{"formula": "diamond cubic silicon", "case": "Zn_Si–As_Si complex, charge +1, spin 1, about C3v symmetry, nucleus: Zn with 3 Si at 2.43 to 2.44 Å and 1 As at 2.44 Å, part of the defect and with the most spin", "xc": "HSE06", "remark": "the ground state is unsure; probably depends on the cell's size; the isotropic part lacks core polarization", "principal ⁶⁷Zn hyperfine value (smallest in size) [MHz]": -16.8, "principal ⁶⁷Zn hyperfine value (middle in size) [MHz]": -16.8, "principal ⁶⁷Zn hyperfine value (largest in size) [MHz]": -32.3}
{"formula": "single adatom of Ag on a one-layer-thick WSe₂ sheet", "xc": "GGA-PBEsol", "remark": "the same calculation in r2SCAN+rVV10 missed its lab check on barriers", "hopping diffusion barrier in the easiest direction [eV]": 0.076}
{"formula": "oxygen impurity in the Σ = 5 (001) twist grain boundary of bcc molybdenum", "case": "interstitial solute, 1.01×10¹⁴ atoms/cm²", "xc": "r²SCAN + Landauer transport", "remark": "this method missed its lab check on pure metals' clean boundaries; may not be converged", "specific resistance added to the clean boundary's [fΩ m²]": 0.060, "specific resistance [fΩ m²]": 1.17, "mean electron reflection probability [%]": 59.2, "Landauer conductance per area [×10¹⁵ S/m²]": 0.5049}
{"formula": "extra H atom at an interstitial site near the amorphous ZrO₂/amorphous Al₂O₃ interface", "case": "within amorphous ZrO₂, 2.8 Å off interface 1, attached to 1 O in charge state q = +1, to 2 Zr in charge state q = -1, electron chemical potential at the VBM of a-ZrO₂, H₂ molecules as reference", "xc": "r²SCAN", "remark": "one site in one model; the H stays a proton, with its electrons on the stack's own atoms; not checked against measurements", "formation energy (charge 0) [eV]": 1.21}
{"formula": "gaseous Zr(NHtBu)(OMe)3", "xc": "PBE0-D3(BJ)", "dipole moment [D]": 0.14, "HOMO energy [eV]": -6.26, "theoretical HOMO-LUMO gap [eV]": 5.94, "zero-point energy [kJ/mol]": 685.2, "standard entropy at 298 K [J/(mol K)]": 609, "harmonic wavenumber of the strongest infrared band [cm-1]": 1210}
{"formula": "HfF₄ (100) surface", "case": "ligand transfer F* + Ga(NMe2)3 → NMe2* + GaF(NMe2)2, which hands NMe2 to a top Hf atom (originally bonded to 6 F), cell area 1.52 nm²", "xc": "RPBE//r²SCAN+rVV10", "remark": "r2SCAN+rVV10 missed its lab check on barriers; a higher saddle may lie on the way; a lower path may exist", "activation barrier (from the adsorbed state) [eV]": 0.83, "transition-state energy (relative to the separated reactants) [eV]": 0.86, "reverse barrier (from the adsorbed products) [eV]": 0.46, "overall barrier (largest rise from any state to a later one, desorption included) [eV]": 0.86}
{"formula": "monoclinic hafnium oxide", "sg": "P2₁/c, monoclinic", "case": "diffusion of interstitial Ru, path: the lowest for long-range travel within one plane, charge +1", "xc": "GGA-PBEsol", "remark": "the supercell may bias an open shell's anisotropy; not checked against measurements", "lowest principal value of the saddle's elastic dipole less the ground state's orientation average (positive if it expands the crystal) [eV]": -0.9, "middle principal value of the saddle's elastic dipole less the ground state's orientation average (positive if it expands the crystal) [eV]": 15.9, "highest principal value of the saddle's elastic dipole less the ground state's orientation average (positive if it expands the crystal) [eV]": 28.5}
{"formula": "the reaction Mo(PF3)4* → Mo(PF3)3* + PF3* on Si-terminated tetragonal MoSi2(112)", "xc": "rev-vdW-DF2", "Mo-P distance in the transition state (breaking bond) [Å]": 3.11, "magnitude of the transition state's imaginary frequency (rigid slab) [cm-1]": 74, "net Bader charge on the adsorbate in the transition state [e]": -0.19, "zero-point correction to the forward barrier [eV]": -0.04}
{"formula": "Lu3Cu3Ga8", "sg": "Immm", "case": "r2SCAN structure, axes a < b < c", "xc": "r²SCAN+SOC", "ballistic conductance per area (across the (111) plane) [×10¹⁵ S/m²]": 0.308}
{"formula": "interstitial chlorine in low-density amorphous InGaZnO₄ (4.75 g/cm³)", "case": "mean across sites, EF at CBM, reservoir ½Cl₂", "xc": "HISS", "remark": "a learned potential made the glass; not checked against measurements", "formation energy (charge -1) [eV]": -2.28}
{"formula": "trinickel silicide (Ni₃Si)", "sg": "Pm3̄m, cubic", "case": "diffusion of interstitial O", "xc": "RPBE on rescaled r²SCAN geometries", "remark": "not checked against measurements", "migration barrier for diffusion in three dimensions (without zero-point energy) [eV]": 0.73, "migration barrier for diffusion in three dimensions (with zero-point energy from r2SCAN) [eV]": 0.67}
{"formula": "single gas-phase pair of neutral N and Hf atoms", "case": "unrestricted formalism, lowest electronic state obtained", "xc": "scalar-relativistic ωB97M-V", "remark": "unlike r2SCAN's", "net number of unpaired spins (0.45 Å apart)": 1, "net number of unpaired spins (0.8 Å apart)": 1}
{"formula": "amorphous SiO₂ with 4.1 OH per 100 Å² of surface", "case": "reaction pyrrole → NC4H4* + H* (by N-H scission, opening one of the surface's Si-O bonds), supercell area of 1.45 nm²", "xc": "HSE06-D3(BJ)//r²SCAN+rVV10", "remark": "r2SCAN+rVV10 missed its lab check on barriers; one patch of a glass that a learned potential made; the slab has a lower form", "transition-state energy (relative to the separated reactants) [eV]": 1.31}
{"formula": "4H-silicon carbide", "case": "Cᵢ–Ti_Si complex, 4H polytype, charge -2, Cs symmetry, local vibrational mode: the highest of 2, mainly a stretch of C-C", "xc": "r²SCAN", "harmonic wavenumber [cm-1]": 1356, "harmonic wavenumber (¹³C in place of ¹²C at the defect's C) [cm-1]": 1332, "harmonic wavenumber (¹³C in place of ¹²C at a C 1.46 Å from the defect's C) [cm-1]": 1332}
{"formula": "the gas-phase reaction vtms → SiH(CH3)3 + C2H2", "case": "vtms: vinyltrimethylsilane, SiC5H12", "xc": "r²SCAN+rVV10//PBE0-D3(BJ)", "remark": "not checked against measurements", "reaction enthalpy at 298 K [kJ/mol]": 193.3}
{"formula": "monoclinic zirconia", "case": "point defect Si_Zr, spin-polarized, total moment 0 μB at charge state 0 and 1 μB at charge state -1, not the lowest-energy structure but a metastable one at charge state -1", "xc": "HSE06", "transition level above valence band (0/-1) [eV]": 5.16, "transition level below conduction band (0/-1) [eV]": 0.13}
{"formula": "Mo vacancy on Al/Mo-terminated A15 Mo3Al(100)", "case": "unreconstructed surface, lowest-energy termination", "xc": "r²SCAN", "remark": "not checked against measurements; may include the magnetism of the slab's underside; uses lower magnetic states in which it wasn't relaxed; this ideal face wouldn't be stable in equilibrium", "effective formation energy (against the bulk, stoichiometric crystal at 300 °C) [eV]": 1.05}
{"formula": "sinoite (disilicon dinitride oxide)", "case": "point defect Zn_Si, charge +1, spin 3/2, about C1 symmetry, nucleus: O with 2 Si at 1.61 to 1.64 Å, 2.64 Å from the atom with the most spin", "xc": "HSE06", "remark": "not fully relaxed", "net p spin on the atom (in its PAW sphere) [electrons]": 0.022}
{"formula": "β-Si₃N₄(0001) with 6.0 NH₂/nm² and 6.0 NH/nm²", "case": "band of the symmetric C-H stretch of CH3 bonded to Si (2 modes per cell) at the reacting site after the step N-H* + SiMe2(NMe2)2 → N-SiMe2(NMe2)* + HNMe2, simulation cell of 1.5 nm²", "xc": "GGA-PBEsol", "remark": "such values missed their lab check in r2SCAN+rVV10; the product may have lower forms", "harmonic wavenumber (intensity-weighted mean) [cm-1]": 2940}
{"formula": "reaction PtCl₂(CO)₂(g) + SiH₄(g) → Pt(SiH₃)Cl(CO)₂(g) + HCl(g)", "xc": "CCSD(T)//ωB97X-D3(BJ)", "remark": "not checked against measurements", "reaction enthalpy at 298 K [kJ/mol]": -25.6}
{"formula": "gas-phase reaction Ru(cyclo[CHCHCHCHN])(EtCp) + C6H5OH → Ru(OC6H5)(EtCp) + cyclo[CHCHCHCHNH]", "case": "second reactant: a molecular model of a phenolic hydroxyl; surface modeled: an oxidised carbon mask, or a resist", "xc": "transition-state theory with Eckart tunneling on r²SCAN-D4//ωB97X-D3(BJ)", "remark": "not checked against measurements", "log10 of the rate constant in cm³ molecule⁻¹ s⁻¹ (100 °C, high-pressure limit)": -25.7, "log10 of the rate constant in cm³ molecule⁻¹ s⁻¹ (200 °C, high-pressure limit)": -23.6, "log10 of the rate constant in cm³ molecule⁻¹ s⁻¹ (300 °C, high-pressure limit)": -22.2, "log10 of the rate constant in cm³ molecule⁻¹ s⁻¹ (400 °C, high-pressure limit)": -21.3}
{"formula": "the reaction Nb(CH3)3Cl* → Nb(CH3)2Cl* + CH3* on Si-terminated NbSi2(10-12)", "xc": "r²SCAN+rVV10//rev-vdW-DF2", "remark": "the same calculation in rev-vdW-DF2 missed its lab check; the path may rise further; the barrier may be too low, as DFT didn't follow the whole path; only an estimate, as no saddle converged", "activation barrier from the adsorbed reactant [eV]": 0.06}
{"formula": "tantalum nitride (TaN)", "sg": "P6̄2m, hexagonal", "case": "neutral point defect Vac_Ta, energetically preferred site on the Ta sublattice, atom removed to a reservoir of elemental tantalum", "xc": "PBEsol on rescaled r²SCAN geometries", "remark": "not checked against measurements", "defect formation energy [eV]": 3.28}
{"formula": "single gas-phase pair of neutral Al and Cs atoms", "case": "lowest state found, impact parameter b = 0, vs. Ecm", "xc": "scalar-relativistic PBE0", "remark": "not checked against measurements", "distance of closest approach (at 1 eV) [Å]": 2.362, "distance of closest approach (at 3 eV) [Å]": 2.117, "distance of closest approach (at 10 eV) [Å]": 1.779, "distance of closest approach (at 30 eV) [Å]": 1.458, "distance of closest approach (at 100 eV) [Å]": 1.095, "distance of closest approach (at 300 eV) [Å]": 0.804}